First-principles data

Formula, Space group, Case, Functional, Bader charge on a single O atom at 3.0 Å from the defect centre [e], Bader charge on a single O atom at 3.2 Å from the defect centre [e], Bader charge on a single O atom at 3.3 Å from the defect centre [e], Bader charge on a single O atom at 3.4 Å from the defect centre [e], Bader charge on a single O atom at 3.6 Å from the defect centre [e], Bader charge on a single Hf atom at 3.7 Å from the defect centre [e]
monoclinic HfO2, P2_1/c, "fluorine-for-oxygen substitution complexed with a lanthanum-for-hafnium substitution, q = 0, 3-fold coordinated O site, host O–Hf bond lengths 2.04–2.14 Å", r²SCAN, -1.30, -1.36, -1.35, -1.34, -1.30, 2.63